Calculated properties

r²SCAN shifted to the HSE06 gap gives Ga3AlN4 (Pm) a direct absorption onset at α = 1 μm⁻¹ of 3.76 eV, a calculated E<sub>onset</sub> − E<sub>g</sub> of 0.04 eV, a direct absorption onset at α = 10 μm⁻¹ of 4.68 eV, an α<sub>dir</sub>(589 nm) of 0.00 per μm and a theoretical maximum power conversion efficiency of a 0.5 μm thick solar cell from direct absorption of 0.4 %.
r²SCAN+U shifted to the HSE06 gap predicts that Ag<sub>2</sub>O<sub>8</sub>P<sub>2</sub>V (P2<sub>1</sub>/c, No. 14) has a direct absorption onset at α = 1 μm⁻¹ of 3.84 eV, a calculated E<sub>onset</sub> − E<sub>g</sub> of 0.23 eV, a direct absorption onset at α = 10 μm⁻¹ of 4.30 eV, an α<sub>dir</sub>(589 nm) of 0.00 per μm and a theoretical maximum power conversion efficiency of a 0.5 μm thick solar cell from direct absorption of 0.2 %.
r²SCAN+U shifted to the HSE06 gap gives AlCoO<sub>6</sub>Y<sub>2</sub> (P2<sub>1</sub>/c, No. 14) a direct absorption onset at α = 1 μm⁻¹ of 4.40 eV, a calculated E<sub>onset</sub> − E<sub>g</sub> of 0.17 eV, a direct absorption onset at α = 10 μm⁻¹ of 4.69 eV, an α<sub>dir</sub>(589 nm) of 0.00 per μm and a theoretical maximum power conversion efficiency of a 0.5 μm thick solar cell from direct absorption of 0.0 %.
r²SCAN+rVV10 shifted to the HSE06 gap gives C<sub>14</sub>H<sub>8</sub>Cl<sub>2</sub>N<sub>2</sub>O (P-1, No. 2) a direct absorption onset at α = 1 μm⁻¹ of 4.14 eV, a calculated E<sub>onset</sub> − E<sub>g</sub> of 0.17 eV, a direct absorption onset at α = 10 μm⁻¹ of 4.17 eV, an α<sub>dir</sub>(589 nm) of 0.00 per μm and a theoretical maximum power conversion efficiency of a 0.5 μm thick solar cell from direct absorption of 0.0 %.
r²SCAN+rVV10 shifted to the HSE06 gap predicts that C<sub>17</sub>H<sub>18</sub>BrO<sub>2</sub>P (P-1, No. 2) has a direct absorption onset at α = 1 μm⁻¹ of 4.86 eV, a calculated E<sub>onset</sub> − E<sub>g</sub> of 0.13 eV, a direct absorption onset at α = 10 μm⁻¹ of 4.95 eV, an α<sub>dir</sub>(589 nm) of 0.00 per μm and a theoretical maximum power conversion efficiency of a 0.5 μm thick solar cell from direct absorption of 0.0 %.
r²SCAN+U shifted to the HSE06 gap predicts that Tm2MoSbO8 (Cmmm) (remark: 4f levels left out) has a direct absorption onset at α = 1 μm⁻¹ of 3.12 eV, a calculated E<sub>onset</sub> − E<sub>g</sub> of 0.17 eV, a direct absorption onset at α = 10 μm⁻¹ of 3.58 eV, an α<sub>dir</sub>(589 nm) of 0.00 per μm and a theoretical maximum power conversion efficiency of a 0.5 μm thick solar cell from direct absorption of 3.3 %.
r²SCAN+rVV10 shifted to the HSE06 gap gives GaH<sub>8</sub>N<sub>4</sub>Rb (P4/n, No. 85) a direct absorption onset at α = 1 μm⁻¹ of 5.27 eV, a calculated E<sub>onset</sub> − E<sub>g</sub> of 0.29 eV, a direct absorption onset at α = 10 μm⁻¹ of 6.15 eV, an α<sub>dir</sub>(589 nm) of 0.00 per μm and a theoretical maximum power conversion efficiency of a 0.5 μm thick solar cell from direct absorption of 0.0 %.
r²SCAN+rVV10 shifted to the HSE06 gap gives Br<sub>6</sub>LaSnTl (P-31c, No. 163) a direct absorption onset at α = 1 μm⁻¹ of 4.05 eV, a direct absorption onset at α = 10 μm⁻¹ of 4.27 eV and an α<sub>dir</sub>(589 nm) of 0.00 per μm.